Crystal  Case  Functional  Remark  Gibbs free energy change from the separated reactants to the product complex at 25 °C [kJ/mol]
aqueous cleavage of the Ge-O bond of Ge(GeH3)(OH)2-OGeH3 (a cluster model of germanium's native oxide) by HF with H3O⁺  with 3 extra water molecules treated explicitly, 1 mol L⁻¹ preassembled etchant, via an associative pathway  PBE0-D3(BJ)/SMD//B3LYP-D4  this method missed its lab check  -3.2